First-principles data

Within rev-vdW-DF2, CoC4N2H4Cl2 [Cmmm] is found to have a maximum atom-resolved spin moment of 0.898 Bohr magnetons.
Within HSEsol, Ba2FePbO6 [P4/mmm] is found to have a maximum atom-resolved spin moment of 3.612 Bohr magnetons.
Within LDA+U, VS2 [Pa-3] (spins tetrahedral) is found to have a maximum atom-resolved spin moment of 2.187 Bohr magnetons and a ΔE vs. the state converged from a ferromagnetic initial guess of 98.82 meV per V atom.
Cu2Ti3O8 [C2/m] was studied in r2SCAN meta-GGA, where its maximum atom-resolved spin moment equals 0.657 Bohr magnetons.
Within HSE06 hybrid DFT, BaLaFeTiO6 [I-4] (remark: not the ground state) is found to have a maximum atom-resolved spin moment of 4.198 Bohr magnetons and a median photon energy hν for optical transitions of 8.930 eV.
Sc2TiSbO6 [R3] was studied in DFT-LDA, where its maximum atom-resolved spin moment equals 0.620 Bohr magnetons.
BaTaCoO6 [P312] (up-up-down spin configuration) was studied in r2SCAN meta-GGA, where its maximum atom-resolved spin moment equals 1.456 Bohr magnetons and its energy relative to the state initialized with parallel spins equals -1.721 meV per Co atom.
GdNiO2 [P4/mmm] (at 12 GPa) was studied in HSEsol, where its maximum atom-resolved spin moment equals 6.976 Bohr magnetons.